* gaseous GaCpMe2⁻, doublet, anion of: (cyclopentadienyl)dimethylgallium: ωB97X-D3(BJ) minimum center–ligand bond length r(Ga–C) 2.012 angstrom, longest Ga–C distance from the central atom to a ligand 3.578 angstrom, θ(C–Ga–C) 114 deg, minimum C–Ga–Cp angle 86 deg, largest C–Ga–cyclopentadienyl angle 115 deg